Calculated properties

r²SCAN predicts that an In atom (bonded to 5 O; 3.59 Å from the defect) at an O vacancy (charge +2; the missing O was bonded to 2 In and 1 Zn; nearest metals Zn at 2.2 Å, In at 2.3 Å, In at 2.9 Å, Ga at 3.0 Å and In at 3.6 Å) in amorphous In-Ga-Zn oxide (In:Ga:Zn = 10:1:1) (remark: not checked against measurements; a learned potential made the glass; without the cell's charged background, about 0.2 eV higher per unit of positive charge; with the core hole its sign may differ) has an initial-state chemical shift of the In 1s binding energy from its mean in the defect-free film of -0.29 eV and an initial-state ΔBE(In 1s) vs. the same atom without the defect of -0.04 eV.
GGA-PBEsol gives polar orthorhombic (Pca21) ZrO2 with La on 6.25% of the cation sites and Cl on 3.12% of the anion sites (stress-free, one quasi-random Zr30La2O62Cl2 cell) (remark: not checked against measurements) a Hill average of the bulk modulus, K_H of 182 GPa and a shear modulus G (VRH) of 92 GPa.
PBEsol on HSE06 geometries predicts that the (Y_Hf–W_Hf) defect complex in ordered Hf0.5Zr0.5O2 (space group Pc, No. 7) (polar orthorhombic phase, Hf and Zr in alternate (001) planes, charge 0, spin 1/2, about C1 symmetry, nucleus: Zr with 7 O at 2.02 to 2.27 Å, 3.41 Å from the atom with the most spin) (remark: not checked against measurements; the sign means little, as η is near 1) has a quadrupolar coupling constant of ⁹¹Zr of 23.4 MHz.
HSE predicts that the Mn_Si defect in sinoite (disilicon dinitride oxide) (net spin moment: 3 μB for charge 0, 4 μB for charge -1) (remark: such values missed their lab check) has a FWHM at 0 K of the luminescence from electron capture by a centre of charge 0 of 0.64 eV and an emission bandwidth at 0 K for hole capture by a center of charge -1 of 0.58 eV.
r²SCAN predicts that an In atom (bonded to 5 O; 3.96 Å from the defect) at an O vacancy holding one H (charge -1; as H on metal; the missing O was bonded to 1 In, 1 Ga and 1 Zn; nearest metals Zn at 1.9 Å, Ga at 1.9 Å, In at 2.2 Å, Ga at 3.2 Å and In at 3.7 Å) in amorphous In-Ga-Zn oxide (In:Ga:Zn = 3:2:1) (remark: such values missed their lab check, which had only other elements; a learned potential made the glass; metals trap two of the electrons, and in HSE06 such forms are almost never as stable as charge +1) has a ¹¹⁵In nuclear quadrupole coupling constant (C_Q) of -288 MHz and a η (EFG) of 0.39.
PBE0-D3(BJ) on r2SCAN+rVV10 geometries predicts that the reaction Al-O + H2 → Al-H + H-O of one molecule with one Al-O bond in HfAl2O5 with an amorphous structure (one site chosen for a low-lying TS, d(Al–O) = 1.66 Å, ∠Al–O–Al = 139°, 4 O on the attacked Al, 2 Al on the leaving O) (remark: not checked against measurements; a learned potential made the glass; other bonds change too; the search is unsure in glasses with a metal) has a ΔE(free molecule + empty glass → pre-reaction complex) of 0.45 eV.
ωB97X-D3(BJ) predicts that the oxidative addition Ir(acac)(CO) (g) + GeH4 (g) → IrH(GeH3)(acac)(CO) (g) (acac: acetylacetonate) has a q_Hirshfeld(Ir) in the first reactant of 0.11 e, a bond distance d(Ge–H) (reactant 2, reacting bond) of 1.53 angstrom, a Mayer bond order of the reacting Ge-H bond in the second reactant of 0.96 and a Hirshfeld charge on Ge in the second reactant of 0.24 e.
r2SCAN with HSE06 band edges gives the Er_Al defect in YAl3N4 (space group Cm, No. 8) (chemically ordered alloy, 2a site, 4 N neighbors, mean bond length 1.96 Å) a single stable charge state of the dopant of 0.00 e.